Simulation summary

With r²SCAN, we obtain for Tl substituting for In in La3In4Ge in I4/mcm (1 in 16) (remark: doubtful: the cells may differ in a second way, such as a distortion that only some of them made, so their differences needn't come from the stated change) a N(E) within ~0.4 eV of E_F of 0.602 states/eV per atom. With r²SCAN, we obtain for Nb2VW in P4/mmm (remark: not the ground state; doubtful) a N(E) within ~0.4 eV of E_F of 1.209 states/eV per atom. With v2-sregTM, we obtain for Y₃Ir₂Pd in Cmmm, no. 65 a N(E) within ~0.4 eV of E_F of 0.463 states/eV per atom. Calculations on sulfur incorporated on the tellurium sublattice (S_Te) in Bi₂O₂Te in I4/mmm, no. 139 (site fraction 1/5) with r²SCAN yield a N(E) within ~0.4 eV of E_F of 0.023 states/eV per atom. Calculations on hafnium incorporated on the scandium sublattice (Hf_Sc) (12-fold site) in Sc₆ZnSb₂ in P6̄2m, no. 189 (dopant: Hf, 5.56%) with r²SCAN yield a N(E) within ~0.4 eV of E_F of 1.127 states/eV per atom. With r²SCAN-L, we obtain for neutral nitrogen at an interstitial site (Nᵢ) in W₈Mo in I4/mmm, no. 139 (supercell size: 27 atoms) a N(E) within ~0.4 eV of E_F of 0.548 states/eV per atom. With r²SCAN, we obtain for a neutral Co-on-Ni antisite in NiCo2O4 in I41/amd (28-atom cell) (remark: doubtful: the run may have ended in a false, metastable or unconverged electronic or spin state) a N(E) within ~0.4 eV of E_F of 0.410 states/eV per atom, a degree of spin polarisation around E_F of -28.54 %, a total magnetization of the cell of 23.88 μ_B and a highest spin magnetic moment among all atomic sites of 2.825 μ_B. With r²SCAN, we obtain for Sc4Co3Ga in P4/mmm a N(E) within ~0.4 eV of E_F of 0.435 states/eV per atom, a degree of spin polarisation around E_F of 9.31 % and a highest spin magnetic moment among all atomic sites of 1.285 μ_B. Calculations on cadmium incorporated on the gold sublattice (Cd_Au) (5-fold site) in LaAu₃In₄ in P4/mmm, no. 123 (site fraction 1/12) with HSE06 yield a N(E) within ~0.4 eV of E_F of 0.356 states/eV per atom. Calculations on a neutral zinc-on-germanium antisite (Zn_Ge) in ordered Ru₂ZnSn₀.₅Ge₀.₅ in P4/mmm, no. 123 (supercell size: 32 atoms) with r²SCAN yield a N(E) within ~0.4 eV of E_F of 0.940 states/eV per atom. Calculations on aluminum incorporated on the cobalt sublattice (Al_Co) (next to 6 Co and 6 Ni) in Co₅Ni₃ in I4̄m2, no. 119 (site fraction 1/20) with vdW-DF2 yield a N(E) within ~0.4 eV of E_F of 1.149 states/eV per atom, a degree of spin polarisation around E_F of -54.83 %, a total magnetization of the cell of 35.67 μ_B and a highest spin magnetic moment among all atomic sites of 1.620 μ_B. With r²SCAN+SOC, we obtain for Li substituting for Au in Y4AuCu2Zn in R-3m (1 in 4) a N(E) within ~0.4 eV of E_F of 0.661 states/eV per atom. Calculations on Ti₂AgAl₃ in R3̄m, no. 166 with optB86b-vdW yield a N(E) within ~0.4 eV of E_F of 0.876 states/eV per atom and a degree of spin polarisation around E_F of -4.29 %. Calculations on copper incorporated on the nickel sublattice (Cu_Ni) in PtPdNi₂Si₂ in P4mm, no. 99 (site fraction 1/8) with rVV10 yield a N(E) within ~0.4 eV of E_F of 0.275 states/eV per atom. Calculations on MoIr2Co in Amm2 with HSE06 yield a N(E) within ~0.4 eV of E_F of 0.391 states/eV per atom, a degree of spin polarisation around E_F of 22.48 % and a highest spin magnetic moment among all atomic sites of 2.070 μ_B. With PBEsol, we obtain for TiNb5Co6 in Immm a N(E) within ~0.4 eV of E_F of 0.942 states/eV per atom. With r²SCAN+D3(BJ), we obtain for antimony incorporated on the selenium sublattice (Sb_Se) (next to 3 Mo) in NbMo₃S₄Se₄ in Pmm2, no. 25 (site fraction 1/8) a N(E) within ~0.4 eV of E_F of 0.468 states/eV per atom. With LDA, we obtain for a neutral nickel-on-palladium antisite (Ni_Pd) in RhPdNiAl in F4̄3m, no. 216 (supercell size: 32 atoms) a N(E) within ~0.4 eV of E_F of 1.292 states/eV per atom, a degree of spin polarisation around E_F of -28.18 %, a total magnetization of the cell of 4.999 μ_B and a highest spin magnetic moment among all atomic sites of 0.418 μ_B. Calculations on ZrAg₃S₄ in P4̄3m, no. 215 with rSCAN yield a N(E) within ~0.4 eV of E_F of 0.703 states/eV per atom. With WC, we obtain for a neutral missing tungsten atom (v_W) (next to 6 N) in TaW₂CN₂ in P3m1, no. 156 (supercell size: 24 atoms) a N(E) within ~0.4 eV of E_F of 0.280 states/eV per atom. Calculations on a neutral nickel-on-tin antisite (Ni_Sn) (site 3 of 3) in Sr₂PdNi₃Sn₄ in P4̄m2, no. 115 (supercell size: 30 atoms) with r²SCAN yield a N(E) within ~0.4 eV of E_F of 0.617 states/eV per atom. Calculations on a neutral missing silicon atom (v_Si) (4-fold site) in Ca₂Ni₄InSi₃ in P4̄m2, no. 115 (supercell size: 30 atoms) with AM05 yield a N(E) within ~0.4 eV of E_F of 0.588 states/eV per atom. Calculations on Hf₂TiNi₄Ge₄ in Immm, no. 71 with r²SCAN+rVV10 yield a N(E) within ~0.4 eV of E_F of 0.408 states/eV per atom. With LDA, we obtain for a neutral Ti vacancy in TiMoMn4 in F-43m (24-atom cell) a N(E) within ~0.4 eV of E_F of 1.393 states/eV per atom. Calculations on lithium incorporated on the niobium sublattice (Li_Nb) in Heusler NbRu₂Al (site fraction 1/8) with PBEsol yield a N(E) within ~0.4 eV of E_F of 0.446 states/eV per atom. Calculations on a neutral missing tin atom (v_Sn) (site 2 of 3) in Sr₂Ir₃AgSn₄ in P4̄m2, no. 115 (supercell size: 30 atoms) with rev-vdW-DF2 yield a N(E) within ~0.4 eV of E_F of 0.617 states/eV per atom. With HSE06, we obtain for a neutral copper-on-aluminum antisite (Cu_Al) (site 5 of 6) in Pt₃CuAl₆ in P3m1, no. 156 (supercell size: 40 atoms) a N(E) within ~0.4 eV of E_F of 0.167 states/eV per atom. Calculations on a neutral antimony-on-indium antisite (Sb_In) in Ni₆In₂SnSb in P6̄m2, no. 187 (supercell size: 30 atoms) with AM05 yield a N(E) within ~0.4 eV of E_F of 0.603 states/eV per atom. With HSE06, we obtain for Zr₄GaSi in I422, no. 97 a N(E) within ~0.4 eV of E_F of 0.607 states/eV per atom, a Hill shear modulus of 82.85 GPa, a Hill-averaged Young's modulus of 202.6 GPa, an elastic constant C11 of 205.9 GPa, an elastic constant C12 of 65.55 GPa and an elastic constant C13 of 79.20 GPa. Calculations on a neutral missing ruthenium atom (v_Ru) in RuCuCo₂Al₄ in I4/mmm, no. 139 (supercell size: 32 atoms) with PBEsol yield a N(E) within ~0.4 eV of E_F of 0.419 states/eV per atom. Calculations on a neutral missing platinum atom (v_Pt) (site 3 of 3) in HfPt₃Se₅Te₃ in P3m1, no. 156 (supercell size: 36 atoms) with r²SCAN yield a N(E) within ~0.4 eV of E_F of 0.325 states/eV per atom. Calculations on antimony incorporated on the bismuth sublattice (Sb_Bi) in La₅Cu₂Bi in I4/mcm, no. 140 (site fraction 1/4) with PBEsol yield a N(E) within ~0.4 eV of E_F of 1.275 states/eV per atom.